First-principles data

| formula | functional | valence band step from ZnS to Si [eV] | conduction band step from ZnS to Si [eV] | measured |
|---|---|---|---|---|
| Si (110) grown on cubic ZnS (110) | r2SCAN+rVV10 with HSE06 band edges | 1.69 | -0.60 | the interface of Si with ZnS: valence band offset 0.7 eV (in size, (111) face) |